When a S–H defect pair (S_C–H_i) in cubic diamond (carbon) (charge 0, spin 1/2, about Cs symmetry, nucleus: S with 1 H at 1.28 Å and 4 C at 1.71 to 1.78 Å, part of the defect and with the most spin) is calculated with HSE06 (remark: the isotropic part lacks core polarization), the smallest-magnitude principal value of the ³³S hyperfine tensor is 64.8 MHz, the ³³S principal hyperfine coupling constant of intermediate magnitude is 67.7 MHz and the ³³S HFC tensor principal component (largest in magnitude) is 145 MHz.